crystal & space group & method & result \\
\hline
V$_{2}$CdF$_{12}$ & P2$_{1}$, no. 4 & r²SCAN+U+rVV10 & barrier height for layer gliding 1.10 meV Å⁻²; sliding barrier ΔE$_{slide}$ (larger value if there are two inequivalent gaps) 1.10 meV Å⁻² \\
Sb$_{6}$As$_{8}$Te$_{21}$ & P31c, no. 159 & r²SCAN+rVV10 & barrier height for layer gliding 1.30 meV Å⁻² \\